{"formula": "gas-phase reaction Sn(CH₃O)₃Cl + CH₃OH → Sn(CH₃O)₄ + HCl", "xc": "ωB97X-D3(BJ)", "distance between the newly bonded Sn and O atoms in the first product [angstrom]": 1.94, "Sn–O Mayer bond order in the first product (new bond)": 0.92, "q_Sn (Hirshfeld, product 1) [e]": 0.80, "interatomic distance R(H-Cl) of the newly created bond in the second product [angstrom]": 1.28, "Mayer bond order between the newly bonded H and Cl atoms in the second product": 0.99}
{"formula": "gas-phase reaction Sn(CH₃O)₂(CH₃)₂ + CH₃OH → Sn(CH₃O)₃(CH₃) + CH₄", "xc": "ωB97X-D3(BJ)", "distance between the newly bonded Sn and O atoms in the first product [angstrom]": 1.95, "Sn–O Mayer bond order in the first product (new bond)": 0.88, "q_Sn (Hirshfeld, product 1) [e]": 0.74, "interatomic distance R(H-C) of the newly created bond in the second product [angstrom]": 1.10, "Mayer bond order between the newly bonded H and C atoms in the second product": 1.00}